Calculated properties

1. tetragonal H2Se in P4_2nm: HSE06@PBE calculated Eg 4.61 eV
2. tetragonal TlAlF4 in I4/mcm, +1.5% (110) biaxial strain: PW91 electron effective mass m* 0.54 m₀
3. monoclinic Mg5CdO6 in C2/m, +0.75% (001) biaxial strain: HSE06@PBE calculated Eg^dir 4.469 eV
4. SnSi3Ge4 in P-43m: PBEsol (remark: doubtful: the gap is so narrow that the bands may be inverted) harmonic average of the effective mass of holes over crystal directions 0.113 m₀
5. hexagonal DyNi9Au2 in P6_3/mmc: PBE ΔHf -0.13 eV atom⁻¹
6. hexagonal close-packed Ni: PBEsol average DOS within approximately ±0.2 eV of the Fermi level 1.996 states/eV per atom, spin polarization around the Fermi energy -82.61 %, maximum local spin moment 0.599 Bohr magnetons [lab value: Ni (fcc, Fm-3m): ordered moment = 0.6 μB (for Ni, 0 K, neutron diffraction)]
7. CdHgS2 in Cm, +1% uniaxial strain along [100]: PBEsol energy difference ΔE with respect to the unstrained lattice 0.342 meV/atom, axial stress under uniaxial loading (tensile positive) 0.484 GPa
8. rhombohedral TiCrC2 in R-3m: PBE lowest q = 0 optical phonon frequency ν_opt (minus sign if imaginary) 162.5 cm^-1
9. cubic LiCdF3 in Pm-3m: PBE crystallographic density Dx 3.400 g/cc, average nearest-neighbor distance ⟨dNN⟩ 2.391 Å, unit-cell parameter a 4.416 Å, average nearest-neighbor distance at the 12-coordinate Li site 3.123 Å
10. monoclinic ordered CoGe0.25Si0.75 in Pm, under an applied pressure of 16 GPa: PBE Fermi-level density of states 0.537 states/eV per atom, spin polarization around the Fermi energy -15.86 %, maximum local spin moment 0.295 Bohr magnetons
11. monoclinic Ni3PtSi4 in Pm, uniaxial strain ∥ [001]: +2.4%, transverse dimensions constant: r2SCAN average DOS within approximately ±0.2 eV of the Fermi level 0.304 states/eV per atom, energy difference ΔE with respect to the unstrained lattice 5.776 meV/atom, axial stress under uniaxial loading (tensile positive) 5.842 GPa
12. orthorhombic ZrSnSi2O8 in Immm, ε_biax = -4.5% in the (001) plane, all other strains zero: PW91 calculated Eg^dir 3.471 eV